Calculations on the aqueous conversion of [Ti(NO3)(H2O)5]²⁺ (pentagonal bipyramidal, doublet, ligand bound by 2 O) to [Ti(NO3)(H2O)7]²⁺ (square antiprismatic, doublet, ligand bound by 1 O) (balanced by liquid water; ligand, in any protonation state: nitrate) with ωB97M-V/SMD//B3LYP-D4 with 12 explicit outer waters and a learned potential's vibrations (remark: not checked against measurements; unsure by about 10 kJ/mol) yield a standard Gibbs energy change at 25 °C of 33.0 kJ/mol.